First-principles data

| compound | case | theory | remark | charge state with the lowest formation energy at every Fermi level in the Si$_{0.75}$Ge$_{0.25}$ gap [e] |
|---|---|---|---|---|
| a Si dangling bond (backed by two Ge and one Si) with added S near the interface of HfO2/SiO2 on Si0.75Ge0.25(001) strained to Si | 0.6 Å into the Si0.75Ge0.25 from interface 4, the lower (001) face of Si0.75Ge0.25 against SiO2 | TASK | one site in one model; shallow levels aren't counted; a lower structure may be missing; the passivant also bonds to other atoms | -1 |
| a Si dangling bond (backed by three O) with added Cl near the interface of SiO2 on Si0.75Ge0.25(110) strained to Si | 4.3 Å into the amorphous SiO2 from interface 2 | HSE06 hybrid DFT | one site in one model; shallow levels aren't counted; a lower structure may be missing | 0.00 |